the reaction MoO(C2H5)F3* → MoOF3* + C2H5* on Mo(110) / optB88-vdW//rev-vdW-DF2 (remark: this method puts whole depositions too far uphill) / reaction energy relative to isolated adsorbed species, without coadsorbate interactions -0.56 eV
the reaction CHOH* → CH* + OH* on Ru(10-11) / r2SCAN+rVV10//rev-vdW-DF2 (remark: not checked against measurements) / reaction energy relative to isolated adsorbed species, without coadsorbate interactions -1.94 eV